Computed values

unpassivated (111)-oriented CoSi2 with a terminal Si-Co-Si trilayer, reaction MoCl5 → MoCl4* + Cl* at a full inhibitor layer of (dimethylamino)trimethylsilane (bound by SiMe3(NMe2) → SiC5H14N* + H*; 2.7 per nm²), less one molecule per cell,, A = 1.10 nm², P = 10 Pa | transition-state theory on rev-vdW-DF2//r2SCAN+rVV10 (remark: not checked against measurements; from a constrained structure, not a true saddle; the adsorbed precursor is ionized, so this holds only at about one per cell; the product can fall back, so it assumes a further step that takes 1 s; with estimated vibrations) | log10 of the net rate per site in s⁻¹, ignoring competing reactions (250 °C): 4.1 | log10 of the net rate per site in s⁻¹, ignoring competing reactions (400 °C): 1.6 | log10 of the net rate per site in s⁻¹, ignoring competing reactions (550 °C): -1.3
amorphous SiO2 with 4.1 OH per nm², reaction O-H* + HfCl4 → O-HfCl3* + HCl at a full inhibitor layer of (dimethylamino)dimethyl(octyl)silane (bound by SiMe2(nOct)(NMe2) + H* → SiC10H23* + C2H7N; 2.8 per nm²), less one molecule per cell,, 1.45 nm² cell, gas at 10 Pa | transition-state theory on optB88-vdW//r2SCAN+rVV10 (remark: not checked against measurements; an unconfirmed saddle; one patch of a glass that a learned potential made; the reference layer relaxed to a lower form; the separated products may be too high; the slab has a lower form; with estimated vibrations) | log10 of the net rate per site in s⁻¹, ignoring competing reactions (150 °C): 1.7 | log10 of the net rate per site in s⁻¹, ignoring competing reactions (250 °C): 1.3 | log10 of the net rate per site in s⁻¹, ignoring competing reactions (350 °C): 1.0
amorphous Si3N4 with 4.3 NH2 and 4.3 NH per nm², reaction N-H* + Ir(acac)3 → N-Ir(acac)2* + Hacac (Ir(acac)3 = tris(acetylacetonato)iridium), 2.33 nm² cell, gas at 10 Pa | transition-state theory on rev-vdW-DF2//r2SCAN+rVV10 (remark: this method missed its lab check on sticking probabilities; its edge-sharing tetrahedra may be unusually reactive; one patch of a glass that a learned potential made; the slab has a lower form) | log10 of the net rate per site in s⁻¹, ignoring competing reactions (150 °C): -13.9 | log10 of the net rate per site in s⁻¹, ignoring competing reactions (250 °C): -11.9 | log10 of the net rate per site in s⁻¹, ignoring competing reactions (350 °C): -10.5 | log10 of the net rate per site in s⁻¹, ignoring competing reactions (450 °C): -9.5
a-Al2O3 surface covered with fluorine at 7.2 atoms/nm², reaction [C6H7N]* + HfCl4 → [C6H7N]·HfCl4 at a full inhibitor layer of aniline (bound by aniline → aniline*; 0.9 per nm²), A = 1.11 nm², P = 10 Pa | transition-state theory on HSE06-D3(BJ)//r2SCAN+rVV10 (remark: not checked against measurements; no saddle was found; one patch of a glass that a learned potential made; the products lie above the transition state; the slab has a lower form; with estimated vibrations) | log10 of the net rate per site in s⁻¹, ignoring competing reactions (150 °C): -11.9 | log10 of the net rate per site in s⁻¹, ignoring competing reactions (250 °C): -6.4 | log10 of the net rate per site in s⁻¹, ignoring competing reactions (350 °C): -4.4
H/Si(100)-(2×1) at one H per dimer atom, reaction C4H10O3P* + H2 → BuPO3H2 + H* at a full inhibitor layer of butylphosphonic acid (bound by BuPO3H2 + H* → PC4H10O3* + H2; 5.1 per nm²), A = 1.18 nm², P = 10 Pa | transition-state theory on optB88-vdW//r2SCAN+rVV10 (remark: r2SCAN+rVV10 missed its lab check on layers' densities and losses; an upper limit; from a constrained structure, not a true saddle; with estimated vibrations) | log10 of the net rate per site in s⁻¹, ignoring competing reactions (150 °C): -27.6 | log10 of the net rate per site in s⁻¹, ignoring competing reactions (250 °C): -21.6 | log10 of the net rate per site in s⁻¹, ignoring competing reactions (350 °C): -17.5 | log10 of the net rate per site in s⁻¹, ignoring competing reactions (450 °C): -14.5
clean TiN(100) surface, reaction SiMe2(nOct)(NMe2) → SiMe2(nOct)* + NMe2* (SiMe2(nOct)(NMe2) = (dimethylamino)dimethyl(octyl)silane), A = 1.78 nm², P = 10 Pa | transition-state theory on optB88-vdW//r2SCAN+rVV10 (remark: r2SCAN+rVV10 missed its lab check on sticking probabilities; crowded by its periodic images; the product can fall back, so it assumes a further step that takes 1 s; with estimated vibrations) | log10 of the net rate per site in s⁻¹, ignoring competing reactions (150 °C): -7.5 | log10 of the net rate per site in s⁻¹, ignoring competing reactions (250 °C): -6.0 | log10 of the net rate per site in s⁻¹, ignoring competing reactions (350 °C): -7.1 | log10 of the net rate per site in s⁻¹, ignoring competing reactions (450 °C): -8.3
clean copper (111) surface, reaction [C5H4N]* + Ru(chd)(CO)3 → [C5H4N]Ru(chd)(CO)2* + CO (Ru(chd)(CO)3 = tricarbonyl(1,3-cyclohexadiene)ruthenium) at a full inhibitor layer of pyridine (bound by pyridine → C5H4N* + ½ H2; 4.7 per nm²), less one molecule per cell,, A = 1.48 nm², P = 10 Pa | transition-state theory on optB88-vdW//r2SCAN+rVV10 (remark: not checked against measurements; from a constrained structure, not a true saddle; the final products' energy is unknown; with estimated vibrations) | log10 of the net rate per site in s⁻¹, ignoring competing reactions (150 °C): -29.3 | log10 of the net rate per site in s⁻¹, ignoring competing reactions (250 °C): -23.7 | log10 of the net rate per site in s⁻¹, ignoring competing reactions (350 °C): -19.9
clean ruthenium (0001) surface, reaction C2H5S* → C2H5* + S* at a full inhibitor layer of diethyl disulfide (bound by Et2S2 → 2 C2H5S*; 2.5 per nm²), 1.57 nm² of surface per supercell | transition-state theory on rev-vdW-DF2//r2SCAN+rVV10 (remark: r2SCAN+rVV10 missed its lab check on layers' densities and losses; the loss may only thin the layer; the product can fall back, so it assumes a further step that takes 1 s; the products may lie far above their lowest places; with estimated vibrations) | log10 of the net rate per site in s⁻¹, ignoring competing reactions (150 °C): 0.2 | log10 of the net rate per site in s⁻¹, ignoring competing reactions (250 °C): 0.1 | log10 of the net rate per site in s⁻¹, ignoring competing reactions (350 °C): 0.1 | log10 of the net rate per site in s⁻¹, ignoring competing reactions (450 °C): 0.0
amorphous HfO2 with 6.7 OH per nm², reaction [C4H4N]* + Hf(NMe2)4 → NMe2* + [C4H4N]Hf(NMe2)3 (Hf(NMe2)4 = tetrakis(dimethylamido)hafnium) at a full inhibitor layer of pyrrole (bound by pyrrole + OH* → C4H4N* + H2O; 3.3 per nm²), less one molecule per cell,, 1.19 nm² cell, gas at 10 Pa | transition-state theory on ωB97M-V//r2SCAN+rVV10 (remark: not checked against measurements; from a constrained structure, not a true saddle; one patch of a glass that a learned potential made; the products lie above the transition state; with estimated vibrations) | log10 of the net rate per site in s⁻¹, ignoring competing reactions (150 °C): 0.8 | log10 of the net rate per site in s⁻¹, ignoring competing reactions (250 °C): -0.3 | log10 of the net rate per site in s⁻¹, ignoring competing reactions (350 °C): -1.2
clean tungsten (110) surface, reaction HfCl4 → HfCl3* + Cl* at a full inhibitor layer of phenol (bound by phenol → C6H5O* + ½ H2; 2.7 per nm²), A = 1.48 nm², P = 10 Pa | transition-state theory on r2SCAN+rVV10 (remark: not checked against measurements; the product can fall back, so it assumes a further step that takes 1 s; with estimated vibrations) | log10 of the net rate per site in s⁻¹, ignoring competing reactions (150 °C): 2.1 | log10 of the net rate per site in s⁻¹, ignoring competing reactions (250 °C): -1.0 | log10 of the net rate per site in s⁻¹, ignoring competing reactions (350 °C): -3.0
amorphous Ta2O5 with 4.7 OH per nm², reaction O-H* + MoCl5 → O-MoCl4* + HCl at a full inhibitor layer of ethanol (bound by EtOH + OH* → C2H5O* + H2O; 4.7 per nm²), less one molecule per cell,, 1.27 nm² cell, gas at 10 Pa | transition-state theory on rev-vdW-DF2//r2SCAN+rVV10 (remark: not checked against measurements; a surface atom is drawn up, over an unknown barrier; from a constrained structure, not a true saddle; one patch of a glass that a learned potential made; the inhibitors move aside, over an unknown barrier; the slab has a lower form; the top may be a constrained point on the way into the layer; with estimated vibrations) | log10 of the net rate per site in s⁻¹, ignoring competing reactions (250 °C): 0.3 | log10 of the net rate per site in s⁻¹, ignoring competing reactions (400 °C): 0.4 | log10 of the net rate per site in s⁻¹, ignoring competing reactions (550 °C): 0.5
bare Co(0001), reaction [C4H9S]* + CoCp2 → C5H5* + [C4H9S]Co(C5H5) (CoCp2 = bis(cyclopentadienyl)cobalt) at a full inhibitor layer of butanethiol (bound by BuSH → C4H9S* + ½ H2; 6.1 per nm²), 1.47 nm² cell, gas at 10 Pa | transition-state theory on r2SCAN+rVV10 (remark: not checked against measurements; a structure isn't fully relaxed; an inhibitor lifts off the surface, over an unknown barrier; from a constrained structure, not a true saddle; the final products' energy is unknown; with estimated vibrations) | log10 of the net rate per site in s⁻¹, ignoring competing reactions (150 °C): -47.0 | log10 of the net rate per site in s⁻¹, ignoring competing reactions (250 °C): -38.2 | log10 of the net rate per site in s⁻¹, ignoring competing reactions (350 °C): -32.3
hydrogen-passivated Si0.5Ge0.5(100)-(2×1) surface with a single H on every dimer atom, reaction Si-H* + B2H6 → Si-B2H5* + H2, A = 1.22 nm², P = 10 Pa | transition-state theory on HSE06-D3(BJ)//r2SCAN+rVV10 (remark: r2SCAN+rVV10 missed its lab check on sticking probabilities; an approximate top, which may be no true saddle; one random arrangement of the alloy; with estimated vibrations) | log10 of the net rate per site in s⁻¹, ignoring competing reactions (150 °C): -14.1 | log10 of the net rate per site in s⁻¹, ignoring competing reactions (250 °C): -11.0 | log10 of the net rate per site in s⁻¹, ignoring competing reactions (350 °C): -8.8 | log10 of the net rate per site in s⁻¹, ignoring competing reactions (450 °C): -7.3
hydroxylated m-ZrO2(-111) with 4.5 bridging OH/nm², reaction Zr(NMe2)4 → Zr(NMe2)3* + NMe2* (Zr(NMe2)4 = tetrakis(dimethylamido)zirconium) at a full inhibitor layer of aniline (bound by aniline + OH* → C6H6N* + H2O; 2.3 per nm²), less one molecule per cell,, A = 1.33 nm², P = 10 Pa | transition-state theory on optB88-vdW//r2SCAN+rVV10 (remark: not checked against measurements; other bonds change too; the product can fall back, so it assumes a further step that takes 1 s; with estimated vibrations) | log10 of the net rate per site in s⁻¹, ignoring competing reactions (150 °C): 4.2 | log10 of the net rate per site in s⁻¹, ignoring competing reactions (250 °C): 3.8 | log10 of the net rate per site in s⁻¹, ignoring competing reactions (350 °C): 0.0
pristine cubic TaN(100), distorted, reaction Hf(OiPr)4 → Hf(OiPr)3* + OiPr* (Hf(OiPr)4 = tetraisopropoxohafnium), A = 1.54 nm², P = 10 Pa | transition-state theory on optB88-vdW//r2SCAN+rVV10 (remark: r2SCAN+rVV10 missed its lab check on sticking probabilities; a structure isn't fully relaxed; its electronic state is in doubt; the ideal slab's distortion is peculiar to this cell; the product can fall back, so it assumes a further step that takes 1 s; with estimated vibrations) | log10 of the net rate per site in s⁻¹, ignoring competing reactions (150 °C): -10.0 | log10 of the net rate per site in s⁻¹, ignoring competing reactions (250 °C): -8.3 | log10 of the net rate per site in s⁻¹, ignoring competing reactions (350 °C): -7.1 | log10 of the net rate per site in s⁻¹, ignoring competing reactions (450 °C): -6.2
clean molybdenum (110) surface, reaction Ru(cymene)(chd) → Ru(cymene)* + chd* (Ru(cymene)(chd) = (1,3-cyclohexadiene)(p-cymene)ruthenium), A = 1.12 nm², P = 10 Pa | transition-state theory on r2SCAN+rVV10 (remark: this method missed its lab check on sticking probabilities; a higher saddle may lie on the way; crowded by its periodic images; the adsorbed molecule has a nearly broken bond; the product can fall back, so it assumes a further step that takes 1 s; with estimated vibrations) | log10 of the net rate per site in s⁻¹, ignoring competing reactions (150 °C): -10.9 | log10 of the net rate per site in s⁻¹, ignoring competing reactions (250 °C): -7.0 | log10 of the net rate per site in s⁻¹, ignoring competing reactions (350 °C): -5.8 | log10 of the net rate per site in s⁻¹, ignoring competing reactions (450 °C): -5.0